Calculated properties

- Zn transport along the Σ9 (221) symmetric [1-10]-tilt grain boundary in face-centered cubic Rh: RPBE (remark: the same calculation in r2SCAN missed its lab check) activation energy including any defect formation (along [1-10]) 1.86 eV, activation energy including any defect formation (along [11-4]) 2.04 eV, activation energy in the easiest direction minus the bulk's -1.38 eV, activation energy in the easiest direction minus the bulk's, plus the segregation energy -1.49 eV